DFT results

* Ni5CuTe2 [I4/mmm]: DFT (PBE) total magnetic moment per atom 0.06 μB per atom
* FeNbI$_{6}$ [C2]: r²SCAN+U+rVV10 (remark: the magnetic order is undecided) total magnetic moment per atom 0.00 μB per atom
* LiAlS2 [P-4m2]: r²SCANh total magnetic moment per atom 0.00 μB per atom
* SrMgTiO$_{4}$ [P2$_{1}$/m]: r2SCAN meta-GGA total magnetic moment per atom 0.00 μB per atom
* LiMnH2F6 [P-1]: r²SCAN+rVV10 (remark: the magnetic order is undecided) total magnetic moment per atom 0.00 μB per atom
* CeRe$_{2}$CuSi$_{2}$ [Cmcm]: DFT (PBE) total magnetic moment per atom 0.00 μB per atom
* Ta$_{2}$VB$_{4}$C [R-3m]: r2SCAN meta-GGA total magnetic moment per atom 0.00 μB per atom
* Pb$_{2}$MnO$_{4}$ [Fmm2]: r²SCAN+rVV10 total magnetic moment per atom 0.00 μB per atom
* BaPdSi [P213]: DFT (PBE) total magnetic moment per atom 0.00 μB per atom
* LiAgCrF6 [C2/c]: r²SCAN+U (remark: the magnetic order is undecided) total magnetic moment per atom 0.22 μB per atom
* Li$_{2}$EuYO$_{4}$ [P2$_{1}$]: r2SCAN meta-GGA (remark: the magnetic order is undecided) total magnetic moment per atom 0.75 μB per atom
* hexagonal Na$_{2}$CO$_{3}$: r2SCAN meta-GGA total magnetic moment per atom 0.00 μB per atom
* Sr$_{2}$FeWO$_{6}$ [P2$_{1}$/c]: r2SCAN meta-GGA total magnetic moment per atom 0.40 μB per atom
* Lu$_{3}$O$_{2}$NSe [R3m]: r2SCAN meta-GGA total magnetic moment per atom 0.00 μB per atom
* FeBr$_{3}$ [R-3c]: r²SCAN+U+rVV10 total magnetic moment per atom 0.00 μB per atom
* Tm$_{2}$Si$_{2}$O$_{7}$ [C2/m]: r2SCAN meta-GGA (remark: 4f moments left out) total magnetic moment per atom 0.00 μB per atom